DFT results

- ScAl$_7$N$_8$ (Cm), Mn$_\text{Al}$ center, ordered alloy, Wyckoff position 2a, coordinated by 4 N at an average distance of 1.91 Å: r²SCAN with HSE06 band edges (remark: this method missed its lab check on levels) zero phonon line (electron capture at charge 0) 2.85 eV, relaxation energy (electron capture at charge 0) 0.86 eV, mean phonon energy (electron capture at charge 0) 70 meV, lower bound on the Huang Rhys factor (electron capture at charge 0) 12.3, classical barrier to nonradiative capture (electron capture at charge 0) 1.16 eV, emission width at 300 K (electron capture at charge 0) 0.62 eV
- Y$_3$Al$_5$O$_{12}$ garnet, Ce$_\text{Al}$ center, lattice site of multiplicity 16 and Wyckoff letter a, bonded to 6 O, bond lengths averaging 1.92 Å: r²SCAN with HSE06 band edges (remark: not checked against measurements) zero phonon line (hole capture at charge 0) 3.98 eV, relaxation energy (hole capture at charge 0) 0.95 eV, mean phonon energy (hole capture at charge 0) 78 meV, lower bound on the Huang Rhys factor (hole capture at charge 0) 12.3, classical barrier to nonradiative capture (hole capture at charge 0) 2.40 eV, emission width at 300 K (hole capture at charge 0) 0.67 eV
- rhombohedral LaAlO$_3$ (R$\bar{3}$c), Pd$_\text{Al}$ center: r²SCAN with HSE06 band edges zero phonon line (hole capture at charge 0) 2.86 eV, relaxation energy (hole capture at charge 0) 1.16 eV, mean phonon energy (hole capture at charge 0) 69 meV, lower bound on the Huang Rhys factor (hole capture at charge 0) 17.0, classical barrier to nonradiative capture (hole capture at charge 0) 0.61 eV, emission width at 300 K (hole capture at charge 0) 0.71 eV
- luzonite Ga$_3$AlAs$_4$, Cr$_\text{Ga}$ center, alloy with an ordered atomic arrangement: HSE (remark: this method missed its lab check on levels) zero phonon line (electron capture at charge 0) 0.99 eV, relaxation energy (electron capture at charge 0) 0.15 eV, mean phonon energy (electron capture at charge 0) 26 meV, lower bound on the Huang Rhys factor (electron capture at charge 0) 5.9, classical barrier to nonradiative capture (electron capture at charge 0) 1.18 eV, emission peak if radiative (electron capture at charge 0) 0.84 eV
- Al$_7$BN$_8$ (Cm), Ag$_\text{Al}$ center, ordered alloy, Wyckoff position 4b, coordinated by 4 N at an average distance of 1.90 Å: HSE zero phonon line (electron capture at charge -1) 2.84 eV, relaxation energy (electron capture at charge -1) 0.62 eV, mean phonon energy (electron capture at charge -1) 82 meV, lower bound on the Huang Rhys factor (electron capture at charge -1) 7.6, classical barrier to nonradiative capture (electron capture at charge -1) 2.00 eV, emission peak if radiative (electron capture at charge -1) 2.22 eV
- InAl$_3$As$_4$ (P$\bar{4}$3m), Ta$_\text{Al}$ center, alloy with an ordered atomic arrangement: r²SCAN with HSE06 band edges zero phonon line (electron capture at charge +1) 1.09 eV, relaxation energy (electron capture at charge +1) 0.10 eV, emission width at 300 K (electron capture at charge +1) 0.17 eV
- Ge$_4$Se$_3$S (P$\bar{1}$), Co$_\text{i}$ center, alloy with an ordered atomic arrangement: r²SCAN+rVV10 with HSE06 band edges (remark: a lower state may be missing; a charge may not be stable) zero phonon line (hole capture at charge 0) 0.74 eV, relaxation energy (hole capture at charge 0) 0.42 eV, classical barrier to nonradiative capture (hole capture at charge 0) 0.06 eV
- Ge4SeS3 (P-1), interstitial Pd, an ordered alloy: HSE (remark: a lower state may be missing; a charge may not be stable; this method missed its lab check on levels) zero phonon line (electron capture at charge +1) 1.28 eV, relaxation energy (electron capture at charge +1) 0.36 eV, emission peak if radiative (electron capture at charge +1) 0.92 eV, emission width at 300 K (electron capture at charge +1) 0.33 eV